Computed values

Crystal, Symmetry, System, Functional, Remark, Theoretical VBM–CBM gap [eV]
Zr4GeSb7, Pm, +1.6% biaxial strain in the (001) plane, r²SCAN, -, 0.0
InGa₂Sb₂As, No. 156, at p = 6 GPa, GW (G0W0 from PBE), -, 0.7
SnMgO2, P4mm, at 3 GPa, HSE06@PBE, -, 1.8
CaIn₂SbP, No. 186, in the CaIn₂AsP lattice, PW91, doubtful: the gap is so narrow that the bands may be crossed or inverted, 0.1